First-principles data

YAgSi [Pnma], (100) surface plane, slab thickness = 14.1 Å / WC / work function 2.33 eV
Mn₃Co₂ [C2/c], (001) surface plane, slab thickness = 5.8 Å / PBEsol+SOC (remark: doubtful) / work function 4.59 eV